Calculated properties

Task: estimate the r²SCAN result for orthorhombic intermetallic Fe₅Co₆Zn (Immm).
Answer: net magnetization 2.05 T and spin polarisation P(E_F) 85 %